LAK on r2SCAN geometries gives an O atom (bonded to 1 In, 1 Ga and 1 Zn; 3.49 Å from the defect) at interstitial H (charge -1; as H on metal; nearest metals Zn at 1.7 Å, Zn at 1.7 Å, Zn at 2.6 Å, Zn at 2.8 Å and Zn at 3.3 Å) in amorphous InGaZnO4 (remark: such values missed their lab check; a learned potential made the glass; usually not the lowest form at this charge; includes a lasting rearrangement of the glass) a NQCC C_Q for ¹⁷O of 4.50 MHz.